1. Ga4P3As (space group Pm), neutral As interstitial, 32-atom cell, from the pure elements: PBEsol (remark: doubtful) formation energy E_f 3.77 eV
2. V3Ta2NbC6 (space group P4mm), neutral Ta vacancy (site 2 of 2), 48-atom cell, from the pure elements: r2SCAN formation energy E_f 5.26 eV
3. Pt-Cu compound Pt5Cu (space group No. 123), (110) surface, 5.8 Å film: r2SCAN work function φ 5.57 eV
4. Mg-Ti-Pd compound Mg2TiPd9 (space group No. 123), neutral vacancy on the palladium sublattice (site 2 of 4), 48-atom cell, from the pure elements: TM (remark: doubtful: it includes the strain energy of another functional's geometry) formation energy E_f 1.74 eV
5. CdGaSbTe (space group No. 160), aluminum atom occupying a gallium lattice site, 1 in 7: r2SCAN calculated widest band gap in the vicinity of the Fermi level 0.402 eV, calculated highest occupied to lowest unoccupied eigenvalue gap 0.402 eV
6. RbAg2Cl3 (space group Immm), (100) surface, 8.5 Å film: PBEsol γ_surf 0.24 J m⁻²
7. HgZnTe2 (space group I-42d), (110) surface, 11.1 Å film: HSE06 electron affinity 3.81 eV
8. Y2SSe2 (space group No. 71): PBEsol electron effective mass 0.39 m_e
9. Cu2Sb-type MnAlGe (space group No. 129), ruthenium atom occupying a manganese lattice site, 1 in 8: SevenNet-l3i5 (machine-learned potential) substitution energy 0.05 eV
10. tantalum niobium phosphide Ta3Nb5P8 (space group No. 1), germanium atom occupying a phosphorus lattice site (site 1 of 5), 1 in 16: HSE06 calculated highest occupied to lowest unoccupied eigenvalue gap 0.000 eV
11. La-Cu-In compound LaCuIn (space group No. 189), (10-10) surface, 12.9 Å film: r2SCAN+SOC work function φ 2.78 eV
12. Co-Ni-Zn compound CoNiZn2 (space group No. 225), (110) surface, 4.0 Å film: r2SCAN calculated band gap 0.00 eV